First-principles data

Q: What does RPA@PBEsol give for Au2TiAl [Fm-3m] (remark: doubtful: it includes the strain energy of another functional's geometry)?
A: The formation energy per atom is -0.46 eV atom⁻¹.

Q: What does WC give for Mg4GeSiO8 [P3m1] (remark: doubtful: it includes the strain energy of another functional's geometry)?
A: The formation energy per atom is -2.56 eV atom⁻¹.

Q: What does r2SCAN+rVV10 give for NbNiPt2 [Pmmn] (remark: doubtful: it includes the strain energy of another functional's geometry)?
A: The formation energy per atom is -0.63 eV atom⁻¹.

Task: estimate the LDA result for Mg2SnS3 [P-3m1].
Answer: formation energy per atom -1.19 eV atom⁻¹

Task: estimate the r2SCAN result for triclinic double perovskite strontium magnesium molybdate.
Answer: formation energy per atom -2.90 eV atom⁻¹

Q: What does PBEsol give for Zr2Cu2GeSiP2 [P-4m2]?
A: The formation energy per atom is -0.80 eV atom⁻¹.

Q: What does MS-PBEl give for Zr2Au3 [P4/nmm] (remark: doubtful: it includes the strain energy of another functional's geometry)?
A: The formation energy per atom is -0.70 eV atom⁻¹.

Task: estimate the SevenNet-l3i5 (machine-learned potential) result for Pd2GaAl2 [P-3m1].
Answer: formation energy per atom -0.70 eV atom⁻¹

Task: estimate the optB88-vdW result for TaHfVN3 [P-6] (remark: doubtful: it includes the strain energy of another functional's geometry).
Answer: formation energy per atom -1.30 eV atom⁻¹

Q: What does r2SCAN give for HfSnSi2CGe3 [Cm]?
A: The formation energy per atom is 0.22 eV atom⁻¹.

Q: What does PET-OMat-S (machine-learned potential) give for ZrCoZn [Imma]?
A: The formation energy per atom is -0.25 eV atom⁻¹.

Task: estimate the mBEEF result for LiAu2Sn [Fm-3m].
Answer: formation energy per atom -0.47 eV atom⁻¹

Q: What does SevenNet-0 (machine-learned potential) give for Lu2S2O6ClF [Pm]?
A: The formation energy per atom is -2.37 eV atom⁻¹.

Q: What does PBEsol+D3 give for MgZn5Se4Te2 [P3m1]?
A: The formation energy per atom is -0.52 eV atom⁻¹.

Task: estimate the MACE-MPA-0 (machine-learned potential) result for Ba2LiO3 [Immm].
Answer: formation energy per atom -2.17 eV atom⁻¹

Q: What does MACE-MPA-0 (machine-learned potential) give for MnCoRuSn [Pmmm]?
A: The formation energy per atom is -0.03 eV atom⁻¹.

Task: estimate the HSE06 result for ZnPtSb [F-43m].
Answer: formation energy per atom -0.56 eV atom⁻¹

Q: What does LDA give for Cu2CdIn2Se3S2 [Cm]?
A: The formation energy per atom is -0.51 eV atom⁻¹.

Task: estimate the r2SCAN result for TaTiSi [I4/mmm].
Answer: formation energy per atom -0.61 eV atom⁻¹

Task: estimate the PET-OMAD-S (machine-learned potential) result for Sn4SiGe3 [Cm].
Answer: formation energy per atom 0.06 eV atom⁻¹

Task: estimate the optB86b-vdW result for Y3NbO7 [Cmcm] (remark: doubtful: it includes the strain energy of another functional's geometry).
Answer: formation energy per atom -3.60 eV atom⁻¹

Task: estimate the MACE-MPA-0 (machine-learned potential) result for SrZn2P2 [I4/mmm].
Answer: formation energy per atom -0.61 eV atom⁻¹

Task: estimate the r2SCAN-L result for GaAl2As3 [P3m1].
Answer: formation energy per atom -0.54 eV atom⁻¹

Task: estimate the r2SCAN result for InGa2AlSb3As [P1].
Answer: formation energy per atom -0.28 eV atom⁻¹